Calculated properties

compound, symmetry, system, experimental value, theory, remark, surface energy σ [J/m2]
C54 TiGe₂, -, "(100) facet, film 6.2 angstroms in thickness", -, PBEsol, -, 1.83
Ta₂V, "Fmmm, no. 69", "(001) facet, film 19.9 angstroms in thickness", -, MACE-MPA-0 (machine-learned potential), -, 2.30
NbPt2, Immm, "(110) surface, 9.1 Å film", -, PET-OMAD-S (machine-learned potential), -, 2.10
In₂CS, "R3m, no. 160", "(112̄0) facet, film 7.6 angstroms in thickness", -, rSCAN, doubtful: it includes the strain energy of another functional's geometry, 0.88
ordered Mg₀.₂Hg₀.₈Te, "I4̄m2, no. 119", "(100) facet, film 9.2 angstroms in thickness", -, PET-OMAD-S (machine-learned potential), -, 0.18
alpha-quartz SiO2, P3221, "(0001) surface, 9.1 Å film", "SiO2 (quartz, P3121): mean surface energy 0.78 J/m² (powder)", PW91, doubtful: it includes the strain energy of another functional's geometry, 2.30
Li₂AuP, "P6₃/mmc, no. 194", "(0001) facet, film 3.9 angstroms in thickness", -, PET-OMat-S (machine-learned potential), -, 0.40
rhombohedral BiAlO₃, "R3c, no. 161", "(112̄0) facet, film 10.8 angstroms in thickness", -, MS2, doubtful: it includes the strain energy of another functional's geometry, 1.41
Ir₄Pt, "I4/m, no. 87", "(110) facet, film 4.3 angstroms in thickness", -, PET-MAD-S 1.6 (machine-learned potential), -, 3.01
beta-Ga2O3, C2/m, "(100) surface, 18.2 Å film", -, PET-OMat-S+D3(BJ) (machine-learned potential), -, 0.73
Pb2SSe, R-3m, "(11-20) surface, 6.4 Å film", -, revPBE, doubtful: it includes the strain energy of another functional's geometry, 0.40
MoCrC2, P-3m1, "(10-10) surface, 4.9 Å film", -, PBEsol, doubtful, 2.56
α-Zr, -, "(112̄0) facet, film 9.6 angstroms in thickness", "Zr (α (hcp), P63/mmc): mean surface energy 1.9 J/m²", EAM (force field), -, 1.68
GaP, -, "(110) facet, film 7.7 angstroms in thickness", "surface energy 1.5 J/m² (single crystal, (110) face, indentation bend fracture)", PBE+D4, -, 1.08
ordered In₀.₅Ga₀.₅N, "P3m1, no. 156", "(112̄0) facet, film 6.7 angstroms in thickness", -, PBEsol, -, 1.38
rock-salt BaO, -, "(001) facet, film 16.8 angstroms in thickness", -, LAK, doubtful: it includes the strain energy of another functional's geometry, 0.39
Ti₂W₃, "C2/m, no. 12", "(100) facet, film 19.3 angstroms in thickness", -, PET-OMAD-S (machine-learned potential), -, 3.32
Cd₃SeS₂, "Cmc2₁, no. 36", "(110) facet, film 6.3 angstroms in thickness", -, LDA, doubtful: it includes the strain energy of another functional's geometry, 0.47
FeNi, P-6m2, "(11-20) surface, 7.6 Å film", -, PET-OMat-S (machine-learned potential), -, 2.34
orthorhombic MgSiN₂, -, "(100) facet, film 13.3 angstroms in thickness", -, PBE, -, 1.87
Nb4CN, P21/m, "(010) surface, 7.8 Å film", -, r2SCAN, -, 2.97
AgCdSb, F-43m, "(110) surface, 11.6 Å film", -, PBE, doubtful: it includes the strain energy of another functional's geometry, 0.45
HfIrSi₂, "Pmn2₁, no. 31", "(100) facet, film 6.1 angstroms in thickness", -, SevenNet-0 (machine-learned potential), -, 1.06
ordered GeS₀.₄Te₀.₆, "Cm, no. 8", "(010) facet, film 4.0 angstroms in thickness", -, PBEsol, -, 0.24
ordered Mg₀.₅Zn₀.₅O, "Pmc2₁, no. 26", "(010) facet, film 11.2 angstroms in thickness", -, revPBE+D3(BJ), doubtful: it includes the strain energy of another functional's geometry, 1.76
FePt₂Ni, "Pmmm, no. 47", "(110) facet, film 6.5 angstroms in thickness", -, EAM (force field), -, 2.42
RuNiSi₂, "P2₁, no. 4", "(001) facet, film 9.1 angstroms in thickness", -, LDA, doubtful: it includes the strain energy of another functional's geometry, 2.23
ordered Sn₀.₅Ge₀.₅S₀.₅Te₀.₅, "Cm, no. 8", "(010) facet, film 6.3 angstroms in thickness", -, PET-MAD-S 1.6 (machine-learned potential), -, 0.36
CdZnTe2, P3m1, "(11-20) surface, 8.8 Å film", -, PBEsol, -, 0.23
ordered InP₀.₅Sb₀.₅, "P3m1, no. 156", "(112̄0) facet, film 8.7 angstroms in thickness", -, PBE, doubtful: it includes the strain energy of another functional's geometry, 0.29
beta-Ga₂Se₃, -, "(010) facet, film 11.7 angstroms in thickness", -, PET-OMAD-S (machine-learned potential), -, 0.36
SnSiO4, P-421m, "(100) surface, 4.4 Å film", -, rigid-ion Morse (force field), -, 1.30